Simulation summary

| crystal | case | theory | remark | result |
|---|---|---|---|---|
| interstitial H at the coincidence interface of RuAl(110) with O-terminated α-quartz SiO2(0001) | one solute atom per 1.26 nm², matched at 10:6 surface cells, rotated by 0°, SiO2 strained by 1.1% and -1% | DFT-r2SCAN | this method missed its lab check; an idealized interface, with no sites tried inside the SiO2; the partner has distorted; the fracture surfaces are metastable; may not be fully relaxed; the host has moments that may be an artifact; the interface was relaxed in a higher electronic state; the conductor would break within itself first; the bare oxygen-rich face may have a lower form | Rice-Wang strengthening energy per solute atom (positive = strengthening, negative = embrittling), solute remaining on the RuAl surface 0.12 eV; segregation-induced change in W_sep per unit area (solute staying on the RuAl fracture surface) 0.02 J/m² |
| formation of SiH3SiHSiH3* and H* from Si3H8* on the Co/Si-terminated CoSi(100) slab with Cl preadsorbed at an areal density of 8.5 nm⁻² | 1.17 nm² cell | r²SCAN+rVV10//rev-vdW-DF2 | not checked against measurements; the surface itself rearranges; it may split as it lands; the layer rearranges into a higher form than its reference, and a lower one may exist; the slab's lower magnetic state isn't used | ΔEr (each adsorbed species calculated separately) -0.01 eV |
| bare monoclinic HfO2(-111) | one impact of a neutral 50 eV Ne atom, incident along the normal, on a line that passes 0.80 Å from O 1.2 Å below the top and 1.59 Å from Hf 1.2 Å below the top, slab at 0 K, depths below the host's highest atom, negative above it | r²SCAN molecular dynamics | one trajectory, not a mean | distance between the projectile and the closest atom at time 0.6 fs 3.34 Å; distance between the projectile and the closest atom at time 3.6 fs 2.90 Å; distance between the projectile and the closest atom at time 6.5 fs 2.42 Å; distance between the projectile and the closest atom at time 9.5 fs 1.83 Å; distance between the projectile and the closest atom at time 12.7 fs 1.35 Å; distance between the projectile and the closest atom at time 14.1 fs 1.27 Å |
| OH-terminated α-Al2O3(0001) with a bridging-OH coverage of 15.3 per nm² | reaction O-SiMe3* + WF6 → O-WF5* + SiMe3F (inhibitor's displacement; following O-H* + SiMe3(NMe2) → O-SiMe3* + HNMe2; the grafted Si is bonded to one O of the surface), 1.37 nm² cell | r²SCAN+rVV10 | other bonds change too | ΔZPE of reaction (separated reactants → separated products) 0.02 eV |